Relaxed structures from a DFT study of an adlayer of CuCp on Al/Cu-terminated η2-CuAl(001) (axes b < c < a)

They can include metastable forms and reference structures, such as a clean host or a free molecule. Learned potentials proposed many of the starting structures, and made any amorphous part.

A slab (Al72C30Cu72H30), relaxed in rev-vdW-DF2 with the first 96 atoms held:
204
Lattice="12.7364 0 0 -3.9308 11.6078 0 0 0 30" pbc="T T F"
Al 2.988 1.012 6
Al 9.356 1.012 6
Cu 0.957 2.48 6.026
Cu 7.325 2.48 6.026
Al 1.677 4.881 6
Al 8.045 4.881 6
Cu -0.354 6.35 6.026
Cu 6.015 6.35 6.026
Al 0.367 8.75 6
Al 6.735 8.75 6
Cu -1.664 10.219 6.026
Cu 4.704 10.219 6.026
Al 0.236 0.08 6.053
Al 6.604 0.08 6.053
Al -1.074 3.949 6.053
Al 5.294 3.949 6.053
Al -2.385 7.819 6.053
Al 3.984 7.819 6.053
Cu 3.058 3.192 7.314
Cu 9.426 3.192 7.314
Cu 1.748 7.061 7.314
Cu 8.116 7.061 7.314
Cu 0.438 10.931 7.314
Cu 6.806 10.931 7.314
Cu 5.284 1.789 7.399
Cu 11.652 1.789 7.399
Cu 3.973 5.659 7.399
Cu 10.341 5.659 7.399
Cu 2.663 9.528 7.399
Cu 9.031 9.528 7.399
Al 0.909 2.464 8.638
Al 7.277 2.464 8.638
Al -0.401 6.334 8.638
Al 5.967 6.334 8.638
Al -1.711 10.203 8.638
Al 4.657 10.203 8.638
Al 3.487 1.181 8.86
Al 9.855 1.181 8.86
Al 2.177 5.05 8.86
Al 8.545 5.05 8.86
Al 0.866 8.919 8.86
Al 7.235 8.919 8.86
Al 4.754 3.767 9.083
Al 11.123 3.767 9.083
Al 3.444 7.636 9.083
Al 9.812 7.636 9.083
Al 2.134 11.505 9.083
Al 8.502 11.505 9.083
Cu 1.69 0.572 10.321
Cu 8.059 0.572 10.321
Cu 0.38 4.442 10.321
Cu 6.748 4.442 10.321
Cu -0.93 8.311 10.321
Cu 5.438 8.311 10.321
Cu 2.605 3.039 10.406
Cu 8.974 3.039 10.406
Cu 1.295 6.908 10.406
Cu 7.663 6.908 10.406
Cu -0.015 10.777 10.406
Cu 6.353 10.777 10.406
Al 3.986 1.35 11.72
Al 10.354 1.35 11.72
Al 0.37 2.282 11.668
Al 6.738 2.282 11.668
Cu 4.707 3.75 11.694
Cu 11.075 3.75 11.694
Al 2.676 5.219 11.72
Al 9.044 5.219 11.72
Al -0.941 6.151 11.668
Al 5.427 6.151 11.668
Cu 3.397 7.62 11.694
Cu 9.765 7.62 11.694
Al 1.366 9.088 11.72
Al 7.734 9.088 11.72
Al -2.251 10.02 11.668
Al 4.117 10.02 11.668
Cu 2.086 11.489 11.694
Cu 8.455 11.489 11.694
Cu 1.75 0.593 12.982
Cu 8.119 0.593 12.982
Cu 0.44 4.462 12.982
Cu 6.808 4.462 12.982
Cu -0.87 8.331 12.982
Cu 5.498 8.331 12.982
Cu 2.666 3.059 13.067
Cu 9.034 3.059 13.067
Cu 1.355 6.928 13.067
Cu 7.723 6.928 13.067
Cu 0.045 10.798 13.067
Cu 6.413 10.798 13.067
Al 4.659 3.734 14.305
Al 11.028 3.734 14.305
Al 3.349 7.604 14.305
Al 9.717 7.604 14.305
Al 2.039 11.473 14.305
Al 8.407 11.473 14.305
Al 7.244 2.437 14.531
Al -1.781 10.19 14.514
Al 4.606 10.174 14.543
Al 0.881 2.49 14.569
Al -0.438 6.298 14.55
Al 5.932 6.323 14.552
Al 8.49 5.055 14.744
Al 3.465 1.137 14.757
Al 9.822 1.13 14.758
Al 2.105 5.048 14.765
Al 0.8 8.922 14.774
Al 7.171 8.93 14.769
Cu 11.828 1.82 16.008
Cu 5.466 1.858 16.023
Cu 10.475 5.738 16.002
Cu 4.101 5.756 16.009
Cu 2.81 9.53 16.047
Cu 9.197 9.525 16.046
Cu 7.64 0.438 16.107
Cu 1.286 0.476 16.09
Cu 6.357 4.282 16.064
Cu 4.987 8.133 16.121
Cu -1.369 8.167 16.079
Cu -0.08 4.273 16.282
Al 10.345 3.429 17.182
Al 4.058 3.501 17.246
Al 1.54 11.289 17.204
Cu 9.725 1.01 17.301
Cu 3.41 1.105 17.281
Cu 2.068 5.037 17.285
Cu 8.443 5.01 17.29
Al 0.086 6.542 17.321
Al 6.49 6.513 17.325
Cu 7.056 8.939 17.296
Cu 0.662 8.963 17.304
Al -1.413 10.347 17.29
Al 4.911 10.269 17.348
Al 7.975 11.226 17.269
Al 7.718 2.548 17.472
Al 1.322 2.59 17.538
Al 9.173 7.484 17.525
Al 2.721 7.513 17.562
Cu 10.704 5.531 18.411
Cu 11.719 1.762 18.533
Cu 4.304 5.691 18.474
Cu 6.32 4.297 18.583
H 6.704 1.282 19.129
Cu 0.097 10.882 19.147
Cu 6.427 10.836 19.162
H -2.451 8.9 19.436
C 6.99 2.261 19.543
H 3.104 9.094 19.485
H 1.936 1.48 19.561
H 5.412 7.842 19.586
C 9.934 7.884 19.63
C 3.171 8.012 19.638
C 1.143 2.205 19.754
C 4.464 7.369 19.829
H 2.219 4.17 19.86
C -1.917 6.8 20.045
H 7.757 8.195 20.001
H 9.129 1.95 20.126
H 4.866 2.854 20.084
C 1.358 3.566 20.138
C 8.63 7.558 20.115
C 5.931 3.029 20.229
H -0.838 6.894 20.16
C -0.114 1.787 20.367
C 8.163 2.376 20.381
C 2.245 7.29 20.481
H 12.41 0.755 20.643
H 1.186 7.521 20.573
C 10.002 5.822 20.674
C 4.276 6.261 20.681
C 8.665 6.291 20.697
C 0.25 4.003 20.868
C 3.634 0.519 21.011
H 3.327 1.56 21.039
C -0.641 2.921 21.032
H -2.249 11.014 20.981
C -1.162 10.993 20.99
C 4.972 0.049 21.079
H 10.355 4.897 21.12
H 5.072 5.638 21.077
H 7.809 5.741 21.075
C 2.905 6.239 21.091
H -0.717 8.805 21.125
C -0.348 9.823 21.066
C 1.011 10.237 21.119
C 6.135 11.376 21.143
H 5.858 0.669 21.156
H 10.355 0.814 21.165
H 0.099 5.011 21.25
H 1.877 9.595 21.23
C 7.048 10.27 21.322
H 8.137 10.323 21.315
C 6.498 3.548 21.407
C 7.863 3.164 21.478
C 4.832 10.903 21.509
H 3.93 11.509 21.5
H 11.179 2.927 21.622
H 2.462 5.499 21.754
C 6.294 9.176 21.809
C 4.946 9.572 21.927
H 6.69 8.192 22.053
H 5.966 4.111 22.173
H 8.555 3.457 22.267
H 4.129 8.932 22.26

A slab (Al72C35Cu73H35), relaxed in rev-vdW-DF2 with the first 96 atoms held:
215
Lattice="12.7364 0 0 -3.9308 11.6078 0 0 0 30" pbc="T T F"
Al 2.988 1.012 6
Al 9.356 1.012 6
Cu 0.957 2.48 6.026
Cu 7.325 2.48 6.026
Al 1.677 4.881 6
Al 8.045 4.881 6
Cu -0.354 6.35 6.026
Cu 6.015 6.35 6.026
Al 0.367 8.75 6
Al 6.735 8.75 6
Cu -1.664 10.219 6.026
Cu 4.704 10.219 6.026
Al 0.236 0.08 6.053
Al 6.604 0.08 6.053
Al -1.074 3.949 6.053
Al 5.294 3.949 6.053
Al -2.385 7.819 6.053
Al 3.984 7.819 6.053
Cu 3.058 3.192 7.314
Cu 9.426 3.192 7.314
Cu 1.748 7.061 7.314
Cu 8.116 7.061 7.314
Cu 0.438 10.931 7.314
Cu 6.806 10.931 7.314
Cu 5.284 1.789 7.399
Cu 11.652 1.789 7.399
Cu 3.973 5.659 7.399
Cu 10.341 5.659 7.399
Cu 2.663 9.528 7.399
Cu 9.031 9.528 7.399
Al 0.909 2.464 8.638
Al 7.277 2.464 8.638
Al -0.401 6.334 8.638
Al 5.967 6.334 8.638
Al -1.711 10.203 8.638
Al 4.657 10.203 8.638
Al 3.487 1.181 8.86
Al 9.855 1.181 8.86
Al 2.177 5.05 8.86
Al 8.545 5.05 8.86
Al 0.866 8.919 8.86
Al 7.235 8.919 8.86
Al 4.754 3.767 9.083
Al 11.123 3.767 9.083
Al 3.444 7.636 9.083
Al 9.812 7.636 9.083
Al 2.134 11.505 9.083
Al 8.502 11.505 9.083
Cu 1.69 0.572 10.321
Cu 8.059 0.572 10.321
Cu 0.38 4.442 10.321
Cu 6.748 4.442 10.321
Cu -0.93 8.311 10.321
Cu 5.438 8.311 10.321
Cu 2.605 3.039 10.406
Cu 8.974 3.039 10.406
Cu 1.295 6.908 10.406
Cu 7.663 6.908 10.406
Cu -0.015 10.777 10.406
Cu 6.353 10.777 10.406
Al 3.986 1.35 11.72
Al 10.354 1.35 11.72
Al 0.37 2.282 11.668
Al 6.738 2.282 11.668
Cu 4.707 3.75 11.694
Cu 11.075 3.75 11.694
Al 2.676 5.219 11.72
Al 9.044 5.219 11.72
Al -0.941 6.151 11.668
Al 5.427 6.151 11.668
Cu 3.397 7.62 11.694
Cu 9.765 7.62 11.694
Al 1.366 9.088 11.72
Al 7.734 9.088 11.72
Al -2.251 10.02 11.668
Al 4.117 10.02 11.668
Cu 2.086 11.489 11.694
Cu 8.455 11.489 11.694
Cu 1.75 0.593 12.982
Cu 8.119 0.593 12.982
Cu 0.44 4.462 12.982
Cu 6.808 4.462 12.982
Cu -0.87 8.331 12.982
Cu 5.498 8.331 12.982
Cu 2.666 3.059 13.067
Cu 9.034 3.059 13.067
Cu 1.355 6.928 13.067
Cu 7.723 6.928 13.067
Cu 0.045 10.798 13.067
Cu 6.413 10.798 13.067
Al 4.659 3.734 14.305
Al 11.028 3.734 14.305
Al 3.349 7.604 14.305
Al 9.717 7.604 14.305
Al 2.039 11.473 14.305
Al 8.407 11.473 14.305
Al -0.458 6.309 14.521
Al -1.765 10.194 14.532
Al 4.574 10.176 14.525
Al 0.884 2.445 14.563
Al 7.228 2.447 14.557
Al 5.969 6.33 14.576
Al 0.845 8.894 14.744
Al 9.803 1.135 14.786
Al 3.434 1.157 14.794
Al 8.507 4.993 14.765
Al 2.117 5.054 14.771
Al 7.179 8.951 14.76
Cu 11.808 1.827 16.041
Cu 4.136 5.747 16.002
Cu 10.481 5.747 16.05
Cu 9.206 9.568 16.049
Cu 7.645 0.437 16.119
Cu 1.264 0.463 16.137
Cu 5.45 1.753 16.053
Cu -0.039 4.254 16.106
Cu 6.291 4.312 16.125
Cu 5.033 8.144 16.119
Cu -1.368 8.167 16.07
Cu 2.783 9.68 16.113
Al 4.001 3.551 17.062
Al 10.442 3.554 17.129
Al 2.832 7.491 17.217
Cu 0.716 8.825 17.244
Cu 1.955 5.028 17.302
Cu 8.386 4.966 17.285
Al -0.1 6.417 17.297
Al 9.006 7.329 17.263
Cu 7.063 8.879 17.263
Al 5.024 10.327 17.298
Al -1.279 10.376 17.305
Al 7.858 11.302 17.277
Cu 9.738 1.139 17.356
Cu 3.306 1.176 17.374
Al 7.624 2.6 17.366
Al 1.137 2.521 17.61
Al 6.302 6.398 17.628
Al 1.406 11.24 17.647
Cu 5.386 2.154 18.542
Cu 3.908 5.611 18.589
Cu 9.044 9.518 18.63
Cu 1.458 6.91 19.131
Cu 3.116 3.137 19.23
Cu 9.152 3.398 19.172
H -1.072 8.301 19.151
Cu 6.56 10.43 19.236
H 7.693 0.741 19.258
H -0.648 3.044 19.252
C 0.321 2.646 19.573
H 6.259 7.582 19.622
C 6.703 0.711 19.703
H 9.689 6.573 19.737
C -1.99 8.554 19.669
H 2.379 10.122 19.692
C 5.871 6.563 19.785
C 1.959 11.124 19.8
C 9.668 7.649 19.918
H 12.517 0.514 20.007
C 0.409 1.37 20.242
H 1.266 4.604 20.217
C -2.308 9.812 20.247
H -1.68 10.699 20.25
C 1.281 3.517 20.256
C 4.5 6.482 20.328
H 0.549 8.963 20.259
H 4.319 9.588 20.278
H -1.336 4.663 20.449
H 7.709 5.4 20.402
H 3.818 7.333 20.381
H 9.158 0.518 20.548
C 6.115 1.725 20.495
C 6.642 5.588 20.524
H 10.605 2.1 20.686
H 6.595 2.671 20.73
H -0.643 6.589 20.678
C 8.704 8.345 20.703
C 0.994 8.138 20.805
C 0.926 11.435 20.764
C 9.151 9.676 20.884
C 5.184 9.89 20.868
C 9.999 2.963 20.967
C 10.513 4.324 20.978
C 0.349 6.861 21.029
C 5.681 11.247 20.997
H 7.792 7.933 21.122
H 0.188 10.735 21.142
C 4.985 1.143 21.165
C 1.416 1.414 21.185
C 1.967 2.738 21.201
C 4.492 5.44 21.279
C 5.798 4.91 21.393
H 8.634 10.429 21.47
H 1.746 0.597 21.824
C 2.008 8.281 21.797
H 4.354 1.655 21.885
H 2.682 3.119 21.928
H 3.63 5.176 21.887
H 2.666 9.139 21.92
C 8.978 2.909 21.98
C 9.814 5.041 21.959
C 5.704 9.147 21.962
H 6.096 4.116 22.073
H 9.974 6.085 22.223
C 0.989 6.265 22.15
H 5.508 8.095 22.166
C 6.487 11.286 22.17
H 8.431 2.014 22.269
H 10.929 0.561 22.552
C 8.881 4.169 22.574
H 0.716 5.305 22.587
C 1.988 7.139 22.613
C 6.486 10.007 22.753
H 8.203 4.445 23.379
H 2.653 6.959 23.457
H 7.026 9.72 23.654

A slab (Al72C35Cu73H35), relaxed in rev-vdW-DF2 with the first 96 atoms held:
215
Lattice="12.7364 0 0 -3.9308 11.6078 0 0 0 30" pbc="T T F"
Al 2.988 1.012 6
Al 9.356 1.012 6
Cu 0.957 2.48 6.026
Cu 7.325 2.48 6.026
Al 1.677 4.881 6
Al 8.045 4.881 6
Cu -0.354 6.35 6.026
Cu 6.015 6.35 6.026
Al 0.367 8.75 6
Al 6.735 8.75 6
Cu -1.664 10.219 6.026
Cu 4.704 10.219 6.026
Al 0.236 0.08 6.053
Al 6.604 0.08 6.053
Al -1.074 3.949 6.053
Al 5.294 3.949 6.053
Al -2.385 7.819 6.053
Al 3.984 7.819 6.053
Cu 3.058 3.192 7.314
Cu 9.426 3.192 7.314
Cu 1.748 7.061 7.314
Cu 8.116 7.061 7.314
Cu 0.438 10.931 7.314
Cu 6.806 10.931 7.314
Cu 5.284 1.789 7.399
Cu 11.652 1.789 7.399
Cu 3.973 5.659 7.399
Cu 10.341 5.659 7.399
Cu 2.663 9.528 7.399
Cu 9.031 9.528 7.399
Al 0.909 2.464 8.638
Al 7.277 2.464 8.638
Al -0.401 6.334 8.638
Al 5.967 6.334 8.638
Al -1.711 10.203 8.638
Al 4.657 10.203 8.638
Al 3.487 1.181 8.86
Al 9.855 1.181 8.86
Al 2.177 5.05 8.86
Al 8.545 5.05 8.86
Al 0.866 8.919 8.86
Al 7.235 8.919 8.86
Al 4.754 3.767 9.083
Al 11.123 3.767 9.083
Al 3.444 7.636 9.083
Al 9.812 7.636 9.083
Al 2.134 11.505 9.083
Al 8.502 11.505 9.083
Cu 1.69 0.572 10.321
Cu 8.059 0.572 10.321
Cu 0.38 4.442 10.321
Cu 6.748 4.442 10.321
Cu -0.93 8.311 10.321
Cu 5.438 8.311 10.321
Cu 2.605 3.039 10.406
Cu 8.974 3.039 10.406
Cu 1.295 6.908 10.406
Cu 7.663 6.908 10.406
Cu -0.015 10.777 10.406
Cu 6.353 10.777 10.406
Al 3.986 1.35 11.72
Al 10.354 1.35 11.72
Al 0.37 2.282 11.668
Al 6.738 2.282 11.668
Cu 4.707 3.75 11.694
Cu 11.075 3.75 11.694
Al 2.676 5.219 11.72
Al 9.044 5.219 11.72
Al -0.941 6.151 11.668
Al 5.427 6.151 11.668
Cu 3.397 7.62 11.694
Cu 9.765 7.62 11.694
Al 1.366 9.088 11.72
Al 7.734 9.088 11.72
Al -2.251 10.02 11.668
Al 4.117 10.02 11.668
Cu 2.086 11.489 11.694
Cu 8.455 11.489 11.694
Cu 1.75 0.593 12.982
Cu 8.119 0.593 12.982
Cu 0.44 4.462 12.982
Cu 6.808 4.462 12.982
Cu -0.87 8.331 12.982
Cu 5.498 8.331 12.982
Cu 2.666 3.059 13.067
Cu 9.034 3.059 13.067
Cu 1.355 6.928 13.067
Cu 7.723 6.928 13.067
Cu 0.045 10.798 13.067
Cu 6.413 10.798 13.067
Al 4.659 3.734 14.305
Al 11.028 3.734 14.305
Al 3.349 7.604 14.305
Al 9.717 7.604 14.305
Al 2.039 11.473 14.305
Al 8.407 11.473 14.305
Al -0.477 6.306 14.519
Al 5.92 6.324 14.498
Al 0.881 2.439 14.584
Al 7.264 2.433 14.592
Al -1.746 10.189 14.556
Al 4.597 10.201 14.55
Al 0.839 8.893 14.715
Al 7.173 8.92 14.744
Al 3.433 1.141 14.765
Al 9.806 1.153 14.775
Al 8.508 5.02 14.77
Al 2.094 5.051 14.806
Cu 4.133 5.73 15.962
Cu 9.185 9.543 16.002
Cu 5.439 1.78 16.074
Cu 11.793 1.853 16.057
Cu 6.307 4.286 16.053
Cu 10.488 5.747 16.069
Cu -1.393 8.132 16.128
Cu 4.992 8.178 16.097
Cu 2.806 9.63 16.091
Cu 1.212 0.435 16.195
Cu 7.616 0.417 16.174
Cu -0.027 4.263 16.165
Al 3.987 3.538 17.119
Al 10.461 3.594 17.205
Al 2.768 7.457 17.229
Cu 0.698 8.836 17.175
Cu 7.076 8.854 17.23
Al 7.682 11.272 17.169
Cu 3.31 1.129 17.275
Cu 9.672 1.213 17.315
Cu 8.383 4.941 17.285
Al 0.019 6.447 17.317
Al 6.402 6.461 17.279
Al -1.284 10.341 17.334
Cu 2.023 5.008 17.383
Al 9.103 7.347 17.431
Al 5.027 10.323 17.408
Al 7.539 2.6 17.457
Al 1.419 11.208 17.496
Al 1.236 2.542 17.629
Cu 9.197 9.773 18.445
Cu 4.186 5.784 18.457
Cu 5.298 2.046 18.567
H -0.612 2.714 19.14
Cu 9.1 3.349 19.216
Cu 6.645 10.05 19.343
Cu 2.962 3.717 19.374
Cu 1.793 6.569 19.384
C 0.356 2.377 19.53
H 10.198 6.595 19.468
H 7.58 0.584 19.559
C 9.527 7.445 19.608
H 2.144 9.98 19.568
H -0.025 0.175 19.688
H 0.328 8.716 19.666
C 1.751 10.994 19.666
C 6.531 0.537 19.832
H 6.206 4.862 19.978
H -0.708 6.257 19.971
H 7.595 6.403 20.019
H 5.395 7.478 20.016
C 0.446 1.064 20.109
C 8.2 7.297 20.129
C -2.725 8.743 20.072
H -1.673 9.002 20.162
H 9.317 0.187 20.31
C 5.236 5.247 20.295
C 4.807 6.604 20.293
C 0.512 11.306 20.339
C 1.095 3.258 20.444
H -0.351 10.653 20.425
C 5.809 1.532 20.534
H 0.956 4.34 20.486
C 0.494 8.075 20.532
H -1.228 4.318 20.594
C 0.026 6.712 20.638
H 3.871 9.569 20.618
H 10.806 1.716 20.674
C 4.52 0.982 20.846
C 10.521 3.937 20.821
C 7.822 8.466 20.784
C 8.947 9.361 20.76
H 6.237 2.452 20.922
C 10.148 2.554 20.864
C 5.653 10.934 20.924
C 4.251 4.475 21.021
C 3.552 6.666 21.005
C 4.698 9.883 21.25
C 1.213 1.114 21.259
C 8.805 2.489 21.328
C 9.424 4.699 21.305
H 3.06 7.578 21.332
H 8.997 10.289 21.318
H 3.727 1.49 21.38
H 4.426 3.482 21.424
H 6.92 8.601 21.383
C 1.594 2.467 21.482
C 3.27 5.378 21.5
H 9.424 5.768 21.475
H 8.262 1.577 21.551
C 8.363 3.816 21.589
C 0.933 8.48 21.81
H 1.504 0.272 21.887
H 7.393 4.103 21.993
C 0.17 6.33 22.009
H 1.379 9.441 22.061
C 6.499 11.077 22.087
H 11.215 0.213 22.213
H 2.435 5.14 22.151
H 2.164 2.827 22.338
H -0.13 5.374 22.436
C 5.012 9.382 22.504
C 0.73 7.406 22.706
H 4.509 8.561 23.014
C 6.119 10.128 23.023
H 0.989 7.411 23.764
H 6.582 9.972 23.997

A slab (Al72C35Cu73H35), relaxed in rev-vdW-DF2 with the first 96 atoms held:
215
Lattice="12.7364 0 0 -3.9308 11.6078 0 0 0 30" pbc="T T F"
Al 2.988 1.012 6
Al 9.356 1.012 6
Cu 0.957 2.48 6.026
Cu 7.325 2.48 6.026
Al 1.677 4.881 6
Al 8.045 4.881 6
Cu -0.354 6.35 6.026
Cu 6.015 6.35 6.026
Al 0.367 8.75 6
Al 6.735 8.75 6
Cu -1.664 10.219 6.026
Cu 4.704 10.219 6.026
Al 0.236 0.08 6.053
Al 6.604 0.08 6.053
Al -1.074 3.949 6.053
Al 5.294 3.949 6.053
Al -2.385 7.819 6.053
Al 3.984 7.819 6.053
Cu 3.058 3.192 7.314
Cu 9.426 3.192 7.314
Cu 1.748 7.061 7.314
Cu 8.116 7.061 7.314
Cu 0.438 10.931 7.314
Cu 6.806 10.931 7.314
Cu 5.284 1.789 7.399
Cu 11.652 1.789 7.399
Cu 3.973 5.659 7.399
Cu 10.341 5.659 7.399
Cu 2.663 9.528 7.399
Cu 9.031 9.528 7.399
Al 0.909 2.464 8.638
Al 7.277 2.464 8.638
Al -0.401 6.334 8.638
Al 5.967 6.334 8.638
Al -1.711 10.203 8.638
Al 4.657 10.203 8.638
Al 3.487 1.181 8.86
Al 9.855 1.181 8.86
Al 2.177 5.05 8.86
Al 8.545 5.05 8.86
Al 0.866 8.919 8.86
Al 7.235 8.919 8.86
Al 4.754 3.767 9.083
Al 11.123 3.767 9.083
Al 3.444 7.636 9.083
Al 9.812 7.636 9.083
Al 2.134 11.505 9.083
Al 8.502 11.505 9.083
Cu 1.69 0.572 10.321
Cu 8.059 0.572 10.321
Cu 0.38 4.442 10.321
Cu 6.748 4.442 10.321
Cu -0.93 8.311 10.321
Cu 5.438 8.311 10.321
Cu 2.605 3.039 10.406
Cu 8.974 3.039 10.406
Cu 1.295 6.908 10.406
Cu 7.663 6.908 10.406
Cu -0.015 10.777 10.406
Cu 6.353 10.777 10.406
Al 3.986 1.35 11.72
Al 10.354 1.35 11.72
Al 0.37 2.282 11.668
Al 6.738 2.282 11.668
Cu 4.707 3.75 11.694
Cu 11.075 3.75 11.694
Al 2.676 5.219 11.72
Al 9.044 5.219 11.72
Al -0.941 6.151 11.668
Al 5.427 6.151 11.668
Cu 3.397 7.62 11.694
Cu 9.765 7.62 11.694
Al 1.366 9.088 11.72
Al 7.734 9.088 11.72
Al -2.251 10.02 11.668
Al 4.117 10.02 11.668
Cu 2.086 11.489 11.694
Cu 8.455 11.489 11.694
Cu 1.75 0.593 12.982
Cu 8.119 0.593 12.982
Cu 0.44 4.462 12.982
Cu 6.808 4.462 12.982
Cu -0.87 8.331 12.982
Cu 5.498 8.331 12.982
Cu 2.666 3.059 13.067
Cu 9.034 3.059 13.067
Cu 1.355 6.928 13.067
Cu 7.723 6.928 13.067
Cu 0.045 10.798 13.067
Cu 6.413 10.798 13.067
Al 4.659 3.734 14.305
Al 11.028 3.734 14.305
Al 3.349 7.604 14.305
Al 9.717 7.604 14.305
Al 2.039 11.473 14.305
Al 8.407 11.473 14.305
Al -0.436 6.31 14.54
Al -1.766 10.192 14.524
Al 4.572 10.172 14.514
Al 0.885 2.456 14.576
Al 7.244 2.458 14.579
Al 5.952 6.326 14.572
Al 0.845 8.893 14.747
Al 9.791 1.129 14.804
Al 3.43 1.156 14.787
Al 8.508 5.01 14.751
Al 2.117 5.054 14.761
Al 7.178 8.948 14.754
Cu 5.444 1.756 16.04
Cu 11.795 1.82 16.039
Cu 10.494 5.741 16.042
Cu 4.119 5.752 16.022
Cu 9.21 9.569 16.034
Cu 1.254 0.44 16.128
Cu 7.634 0.428 16.128
Cu -0.051 4.265 16.134
Cu 6.279 4.317 16.15
Cu 5.029 8.14 16.13
Cu -1.355 8.164 16.059
Cu 2.802 9.641 16.088
Al 3.963 3.504 17.009
Al 10.418 3.539 17.103
Al 9.048 7.333 17.242
Cu 8.398 4.948 17.255
Cu 1.955 5 17.285
Al 2.833 7.487 17.304
Cu 0.738 8.82 17.254
Cu 7.088 8.879 17.252
Al -1.266 10.349 17.313
Al 5.052 10.33 17.27
Al 7.849 11.304 17.276
Cu 3.278 1.139 17.357
Cu 9.705 1.145 17.402
Al 7.542 2.563 17.427
Al -0.097 6.439 17.351
Al 1.09 2.475 17.599
Al 6.357 6.432 17.585
Al 1.466 11.245 17.588
Cu 5.269 2.086 18.559
Cu 3.952 5.526 18.554
Cu 9.08 9.525 18.609
Cu 9.134 3.336 19.144
H -0.656 3.118 19.158
Cu 3.007 3.124 19.171
Cu 1.342 7.179 19.227
Cu 6.557 10.409 19.234
H -0.871 8.742 19.308
H 3.169 10.823 19.388
C 0.27 2.69 19.563
C 2.258 11.368 19.648
H 6.516 7.574 19.676
C -1.868 8.875 19.715
C 6.151 6.543 19.756
H 10.128 6.748 19.765
C 9.936 7.807 19.941
H 12.296 0.639 20.117
C 6.245 1.144 20.138
H 1.263 4.638 20.121
H 7.164 1.727 20.21
C 1.234 3.56 20.25
H 8.02 5.363 20.186
C 4.786 6.33 20.237
H 4.401 9.32 20.24
H 0.871 9.703 20.204
C 0.221 1.476 20.333
C 6.941 5.472 20.298
C -2.406 10.068 20.266
C 1.149 10.749 20.313
H -1.924 11.04 20.263
H -1.402 4.557 20.396
H 4.069 7.138 20.371
H 8.91 0.346 20.483
H 10.477 2.019 20.678
C 8.861 8.343 20.701
C 5.217 9.733 20.834
C 9.073 9.736 20.868
C 5.127 1.314 20.994
C 9.908 2.902 20.973
C 10.459 4.248 20.958
C 6.107 4.595 20.977
C 4.788 5.114 20.96
C 5.525 11.146 20.968
C 4.423 0.092 21.087
H -0.352 5.982 21.077
H 2.334 5.955 21.138
H 8.02 7.789 21.102
C 1.727 6.853 21.238
C 1.78 2.825 21.316
C 0.283 6.824 21.336
C 1.144 1.548 21.36
H 8.424 10.4 21.433
H 6.434 3.685 21.467
H 3.943 4.711 21.515
H 4.893 2.216 21.555
H -0.402 11.533 21.68
C 5.812 9.068 21.942
C 8.919 2.885 22.018
C 9.813 4.992 21.955
C 2.17 7.992 22.002
H 1.35 0.772 22.096
H 2.484 3.2 22.057
C -0.112 7.927 22.115
H 5.76 7.999 22.146
H 10.008 6.033 22.205
H 3.203 8.296 22.159
C 6.298 11.292 22.154
H 8.35 2.01 22.328
H -1.139 8.187 22.372
H 10.619 0.624 22.543
C 1.047 8.623 22.534
C 8.878 4.15 22.606
C 6.454 10.026 22.743
H 1.06 9.524 23.144
H 8.223 4.451 23.422
H 7.011 9.815 23.656
